First-principles data

Crystal & Space group & Case & Functional & Result \\
\hline
CuAsSe & Pbcn & (001) slab, terminated by Cu over AsSe and Se & r2SCAN & outer atoms move out from slab middle (Cu) -0.63 Å \\
Ba2N & R-3m & (10-11) surface, ending in Ba over N & r2SCAN+rVV10 & outer atoms move out from slab middle (Ba) -0.12 Å \\
Ba2PdP2O8 & C2/m & (11-1) slab, terminated by O over P, O, O, O and Ba & r2SCAN & outer atoms move out from slab middle (O) -0.11 Å \\
Ca6TaO8 (calcium tantalum oxide) & Fm-3m & (110) slab, terminated by a half-occupied layer of Ca over 2 O & r2SCAN & outer atoms move out from slab middle (Ca) -0.11 Å \\
palladium phosphide sulfide & Pbcn & (100) slab, terminated by S over Pd & r2SCAN+rVV10 & outer atoms move out from slab middle (S) -0.01 Å \\
Rh6GaAl5 & Cmmm & (001) surface, ending in half a plane of GaAl2 over 3 Rh & r2SCAN & outer atoms move out from slab middle (Al) -0.24 Å; outer atoms move out from slab middle (Ga) -0.19 Å \\
AlCrF6 & R-3 & (0001) surface, ending in half a plane of Cr over 3 F & r2SCAN+U & outer atoms move out from slab middle (Cr) -2.06 Å \\
Sr-Ag-In compound Sr3Ag4In4 & Immm & (121) slab, terminated by In over Ag & r2SCAN & outer atoms move out from slab middle (In) -0.09 Å \\
AuNb4P2S20 & C2/c & (100) surface, ending in 3 S over S & r2SCAN+rVV10 & outer atoms move out from slab middle (S) 0.02 Å \\
AgTe3 & Im-3m & (211) surface, ending in half a plane of Te over AgTe & r2SCAN+rVV10 & outer atoms move out from slab middle (Te) -0.26 Å \\
BaAu2Se2 (barium gold selenide) & I41/amd & (103) slab, terminated by a half-occupied layer of Au over Se & r2SCAN+rVV10 & outer atoms move out from slab middle (Au) -1.36 Å \\
L21 InPd2Y & - & (111) slab, terminated by a half-occupied layer of In over Pd & r2SCAN & outer atoms move out from slab middle (In) -0.17 Å \\